[DFT-PBE] corundum-type titanium(III) oxide, (0001) facet, 4.7 Å film: electron work function = 3.31 eV; vs measured: Ti2O3 (R-3c): work function 3.9 eV (single crystal, (10-12) face, UHV cleaved)
[LAK] pyrite-type magnesium ditelluride, (111) facet, 4.1 Å film: electron work function = 4.69 eV
[DFT-PBE] bcc tungsten, (111) facet, 7.4 Å film: electron work function = 4.28 eV; vs measured: work function 4.6 eV ((111) face, clean substrate before CO adsorption)
[DFT-r2SCAN] NbVC in P3m1, (11-20) facet, 6.0 Å film: electron work function = 3.33 eV